## otherwise clean Ge(001)-(2×1) surface, reaction BH2* → BH* + H* (decomposition of an adsorbed fragment; the group's H moves to a surface Ge atom that is bonded to its site, and its B atom bonds to a surface Ge atom that is bonded to its site) at neighbouring atoms of two dimers in one row (Ge-BH2 and Ge-H), 2.56 nm² simulation cell
rev-vdW-DF2//r2SCAN+rVV10 results
remark: not checked against measurements; other bonds change too; the surface rearranged as it relaxed
ΔE_rxn: 0.38 eV

## amorphous SiO2 containing one OH for every six silicon atoms (simulated as Si36O75H6), reaction Si-OH + H2O → Si-OH + H2O of one molecule with one Si-OH bond, attack at Si 4-fold coordinated by O, leaving O linked to 1 H and 1 Si with a 116° bond angle, one 1.62 Å bond chosen for low product energy
r2SCAN on r2SCAN+rVV10 geometries results
remark: the same calculation in r2SCAN+rVV10 missed its lab check on reaction energies; the glass is a bond-switching model; an exchange, so it measures only a rearrangement of the glass
energy of reaction (referenced to the free gas and pristine glass, with the byproduct desorbed to the gas phase, negative when favorable): -0.06 eV